First-principles data

DFT (r2SCAN) gives Ga at the Σ17 (530)[001] symmetric tilt grain boundary in bcc Mo (substituting for Mo 1.9 Å from the boundary plane, one solute atom per 0.87 nm²) (remark: this method missed its lab check) a segregation energy from a substitutional site in bulk Mo (negative if bound) of -0.26 eV.